First-principles data

PBE0-D3(BJ) run on the gas-phase reaction SnCl2(OH)2 → SnCl2(OH) + OH finished: reactant Sn-O distance to the leaving group = 1.933 Å, total Mayer-Wiberg bond order to the leaving ligand = 0.77, relaxed force constant of the bond that breaks = 359 N/m, Σq_Bader over the atoms of the leaving ligand, reactant state = -0.59 e, unrelaxed electronic dissociation energy = 361 kJ/mol